Simulation summary

Formula	Symmetry	Functional	Nearest neighbours (Ge–Ge) [Å]	Nearest neighbours (Sc–Ge) [Å]
Sc2Ge3	Immm	r²SCAN	2.49	2.86